{"compound": "AlN (aluminum nitride)", "space_group": "No. 205", "method": "DFT (LDA)", "energy relative to the wurtzite structure [meV/atom]": 406.5}
{"compound": "rock-salt cuprous chloride", "method": "RPBE", "energy relative to the wurtzite structure [meV/atom]": 191.2}
{"compound": "GaN", "space_group": "P63/mmc", "method": "GFN1-xTB (tight binding)", "energy relative to the wurtzite structure [meV/atom]": 430.1}
{"compound": "InN (indium(III) nitride)", "space_group": "No. 216", "method": "TPSS", "energy relative to the wurtzite structure [meV/atom]": 12.16}
{"compound": "CdS (cadmium sulphide)", "space_group": "No. 194", "method": "PBEsol+D3(BJ)", "remark": "doubtful: it includes the strain energy of another functional's geometry", "energy relative to the wurtzite structure [meV/atom]": 29.11}
{"compound": "BN", "space_group": "P63/mmc", "system": "started as NiAs type", "method": "PET-OMat-S (machine-learned potential)", "remark": "doubtful: it includes the strain energy of another functional's geometry", "energy relative to the wurtzite structure [meV/atom]": 1787}
{"compound": "SiC (silicon carbide)", "space_group": "No. 194", "method": "GFN1-xTB (tight binding)", "energy relative to the wurtzite structure [meV/atom]": 827.2}
{"compound": "NiAs-type AlP", "space_group": "P63/mmc", "method": "GFN1-xTB (tight binding)", "energy relative to the wurtzite structure [meV/atom]": 202.9}
{"compound": "6H-zinc(II) selenide", "system": "started as P63mc", "method": "DFT-PBE", "energy relative to the wurtzite structure [meV/atom]": -2.22}
{"compound": "cinnabar-type CdTe", "space_group": "P3121", "method": "r²SCAN+D3(BJ)", "energy relative to the wurtzite structure [meV/atom]": 77.65}
{"compound": "NbN (niobium mononitride)", "space_group": "No. 225", "method": "MACE-MPA-0 (machine-learned potential)", "energy relative to the wurtzite structure [meV/atom]": -156.2}
{"compound": "SiGe", "space_group": "No. 6", "method": "SevenNet-l3i5 (machine-learned potential)", "energy relative to the wurtzite structure [meV/atom]": -37.25}
{"compound": "MgTe", "space_group": "Fm-3m", "method": "DFT-PBE", "energy relative to the wurtzite structure [meV/atom]": 65.61}
{"compound": "MgO (magnesia)", "space_group": "No. 194", "method": "DFT (LDA)", "remark": "doubtful: it includes the strain energy of another functional's geometry", "energy relative to the wurtzite structure [meV/atom]": 482.4}
{"compound": "wurtzite InSb", "space_group": "P63mc", "system": "started as Cmc21", "method": "PBE+D4", "energy relative to the wurtzite structure [meV/atom]": 0.00}
{"compound": "zinc-blende ZnS", "space_group": "No. 216", "method": "DFT (LDA)", "remark": "doubtful: it includes the strain energy of another functional's geometry", "energy relative to the wurtzite structure [meV/atom]": -3.91}